First-principles data

## antiperovskite Mn3SnN in Pm-3m, dilute O solute on N's site
DFT (r2SCAN) results
heat of solution at saturation: 1.08 eV
change of volume: 8.5 Å³ per solute atom

## rhombohedral BaMg2(PO4)2 in R-3, (01-15) facet, terminated by O over O, from the bulk band edges
hybrid DFT (HSE06) results
electron affinity: 1.2 eV

## monoclinic Cu2HfTe2Se in C2/m, Cu-on-Hf antisite defect (Cu(Hf))
r2SCAN with HSE06 band edges results
remark: further charges may be stable
unpaired electrons (charge -1): 2
unpaired electrons (charge -2): 1
unpaired electrons (charge -3): 0.00

## monoclinic NiRe2O8 in C2/m, (11-1) facet, terminated by O over O and O, from the bulk band edges
r2SCAN+U+rVV10 results
electron affinity: 4.7 eV